First-principles data

Calculations on orthorhombic CsNdTe3Zn (Cmcm) with r²SCAN+rVV10 yield a volumetric mass density of 5.42 g/cc and an E_compound − E_competing phases of -7 meV atom⁻¹. Experiment gives it a density of 5.45 g/cm³ (orthorhombic, 153 K, calculated from X-ray cell). Calculations on monoclinic Hg5Nd4Rh2 (P2/m) with r2SCAN yield a volumetric mass density of 10.72 g/cc, an E_compound − E_competing phases of 8 meV atom⁻¹ and a N(EF) of 0.66 per eV per atom. With r²SCAN+rVV10, we obtain for Be2Ge2As3P (C2) a volumetric mass density of 4.57 g/cc, an E_compound − E_competing phases of 3 meV atom⁻¹ and an E_coh of 3.84 eV per atom. With r2SCAN, we obtain for Sc3Sb2Se (P-3m1) a volumetric mass density of 5.34 g/cc, an E_compound − E_competing phases of 25 meV atom⁻¹, an E_coh of 4.63 eV per atom and a N(EF) of 0.33 per eV per atom. With r2SCAN, we obtain for Sc3GaO6 (R-3) a volumetric mass density of 4.39 g/cc, an E_compound − E_competing phases of 11 meV atom⁻¹ and an E_coh of 6.60 eV per atom. Calculations on MoMn2B4 (Immm) with r2SCAN yield a volumetric mass density of 6.91 g/cc, an E_compound − E_competing phases of 12 meV atom⁻¹, an E_coh of 5.69 eV per atom and a N(EF) of 0.32 per eV per atom. Calculations on MgZnTeSe (Pca21) with r2SCAN yield a volumetric mass density of 4.46 g/cc, an E_compound − E_competing phases of 32 meV atom⁻¹ and an E_coh of 2.98 eV per atom. Calculations on tetragonal P2Rh3 (P-4m2) with r²SCAN+rVV10 yield a volumetric mass density of 8.94 g/cc, an E_compound − E_competing phases of 64 meV atom⁻¹, an E_coh of 5.67 eV per atom and a N(EF) of 0.44 per eV per atom.